We ran RPBE on r2SCAN geometries on Li migration by the interstitial mechanism in WSi2 (I4/mmm) (remark: not checked against measurements) and found that its migration barrier within the (001) plane is 2.12 eV and its upper-bound activation energy for migration in three dimensions is 2.99 eV. When removal of one neutral NH3 fragment from the free LaCl3(NH3)⁻ ion to leave LaCl3⁻ is calculated with ωB97M-V//ωB97X-D3(BJ) (remark: not checked against measurements), the dissociation energy D_0 is 0.51 eV. We ran rev-vdW-DF2 on the reaction Mo(N(CH3)2)* + H* → Mo* + HN(CH3)2* on Si-terminated hexagonal MoSi2(10-11) (remark: this method missed its lab check; the saddle is only one stage's, and another may be higher; DFT didn't follow the whole path) and found that its activation energy relative to the separately adsorbed reactants is 1.70 eV. We ran r2SCAN meta-GGA on an O atom (bonded to 1 In, 1 Ga and 1 Zn; 3.07 Å from the defect) at an O vacancy holding one H (charge +1; as H on metal; the missing O was bonded to 2 In and 1 Zn; nearest metals In at 2.0 Å, In at 2.2 Å, Zn at 2.6 Å, Ga at 3.4 Å and Ga at 3.6 Å) in InGaZnO4 in the amorphous state (remark: such values missed their lab check; a learned potential made the glass; includes a lasting rearrangement of the glass) and found that its C_Q(¹⁷O) is 5.03 MHz and its quadrupole asymmetry parameter η is 0.38. We ran DFT-LDA on SnS-structured monolayer SnSe (at +4% strain along the armchair axis with the other axis held, relaxed from a polar start) (remark: not checked against measurements) and found that its valence band maximum with respect to the top-surface vacuum level is -4.496 eV and its conduction band edge with respect to the vacuum level above the slab is -3.796 eV. When an isolated system of one neutral cesium atom and one neutral lutetium atom (lowest electronic state found, positive if the Lu end is positive) is calculated with scalar-relativistic r2SCAN, the dipole moment function μ(R) at R = 0.4 Å is 0.66 D, the dipole moment function μ(R) at R = 0.45 Å is 3.81 D, the dipole moment function μ(R) at R = 0.5 Å is 6.78 D, the dipole moment function μ(R) at R = 0.6 Å is 0.38 D, the dipole moment function μ(R) at R = 0.7 Å is -4.23 D and the dipole moment function μ(R) at R = 0.8 Å is -4.69 D. We ran ωB97M-V//ωB97X-D3(BJ) on gaseous ZrCl3(thf) (name: trichloro(tetrahydrofuran)zirconium) (remark: not checked against measurements) and found that its ionization energy (adiabatic) is 5.80 eV. When an isolated system of one neutral zinc atom and one neutral gallium atom (lowest electronic state found, spin-unrestricted) is calculated with scalar-relativistic Hartree-Fock (remark: unlike r2SCAN's), the difference between the numbers of majority- and minority-spin electrons at 1.5 Å is 3, the difference between the numbers of majority- and minority-spin electrons at 1.6 Å is 3 and the difference between the numbers of majority- and minority-spin electrons at 1.8 Å is 3. We ran PBEsol ΔSCF on r2SCAN+rVV10 geometries on a surface Ta atom (bonded to 3 N, and to N of the adsorbate; level with the adsorbate-free surface's top heavy atom) beside reacted NF3 (split into N (on Ta) and 3 × F (on Ta)) on adsorbate-free cubic-phase TaN(100) with structural distortion (coverage 0.65 per nm²) (remark: its lab check passed, but had no case like this; the thin slab distorts; the surface is metastable, as it has a lower form; the slab is probably too thin, so it may be 0.4 eV off; its calibration, in a metal, may not carry over; other products may be lower) and found that its Fermi-referenced Ta 4f7/2 XPS binding energy calibrated to a single measured peak is 23.41 eV. We ran HSE06 hybrid DFT on two H sitting in one O vacancy of amorphous In-Ga-Zn oxide having In:Ga:Zn = 10:1:1 (mean over sites) (remark: a learned potential made the glass; not checked against measurements; a larger cell would probably lower r2SCAN's barrier at most sites) and found that its lowest energy barrier for two metal-bonded hydrogen atoms to combine into H2 in a single hop (charge state 0) is 1.34 eV. When the band of the Si-H stretch of SiH bonded to three Si (2 modes per cell) at the reacting site before the step Si-H* + MoO2Cl2 → Si-MoO2Cl* + HCl on Si(100)-(2×1), with one H on each dimer atom (1.2 nm² cell) is calculated with DFT (PBEsol) (remark: not checked against measurements; rough, from few k-points), the IR band intensity per simulation cell (sum over both field directions parallel to the surface) is 38 km/mol. When the surface reaction CH2OH_ads → CH2_ads + OH_ads on NbSi2(10-12), Si termination is calculated with harmonic transition-state theory on optB88-vdW//rev-vdW-DF2 (remark: the same calculation in rev-vdW-DF2 missed its lab check on barriers), the lg(k_fwd/s⁻¹) at 200 °C is 5.5, the lg(k_fwd/s⁻¹) at 300 °C is 6.9, the lg(k_fwd/s⁻¹) at 400 °C is 7.8 and the log10 of the site-normalized backward rate constant in s⁻¹ at unit coverages, 300 °C is -6.3.